DFT results

Calculations on IrTa₇ in Pm3̄ with PET-MAD-S 1.6 (machine-learned potential) yield a softest optical mode frequency at q = 0 (negative if unstable) of 88.80 1/cm.
With r²SCAN+SOC, we obtain for C₄GeNbSi₄ in Cm a density of states within about 0.2 eV of the Fermi energy of 0.256 states/eV per atom.
With r²SCAN, we obtain for LiSe₂Zr in P3̄m1 (under uniaxial strain of +1.5% in the [0001] direction, other dimensions fixed) a softest optical mode frequency at q = 0 (negative if unstable) of 141.1 1/cm.
Calculations on Cl₄FeLi in Cmmm with GGA-PBEsol (remark: doubtful: it relaxed to a cell whose proportions differ from the given one's by over 8%) yield a theoretical band gap of 0.21 eV.
With HSE, we obtain for Pb2Sn2Se2TeS in Cm (-0.8% uniaxial strain along [010]) a cell volume per atom of 29.1 Å³/atom.
With HSE, we obtain for MgO₃Sn in R3c a theoretical direct band gap of 4.238 eV.
With GGA-PBEsol, we obtain for ferroelectric LiO₃Ta a static k value of 40.8. Experiment gives it a static permittivity of 47 (LiNbO3 type, single crystal).
Calculations on AlO₃Sb in R3m with r²SCAN yield a theoretical direct band gap of 3.572 eV.
With GGA-PBEsol, we obtain for GeHgIn₂Sr in I4mm (remark: doubtful) a density of states within about 0.2 eV of the Fermi energy of 0.316 states/eV per atom.
With HSE, we obtain for Zr4PdAu in I422 (on the lattice of Zr4PdCu) a softest optical mode frequency at q = 0 (negative if unstable) of 106.0 1/cm.
With PET-OMat-S (machine-learned potential), we obtain for BaSb₂SrZn in Cmc2₁ an incompressibility of 31 GPa.
Calculations on Ca₂Se₃Sr in P3̄m1 with GAM yield a softest optical mode frequency at q = 0 (negative if unstable) of 70.31 1/cm, a mean high-frequency relative permittivity of 5.220, a static refractive index n(0) averaged over directions of 2.285 and a signed birefringence (n_ε − n_ω) of 0.003.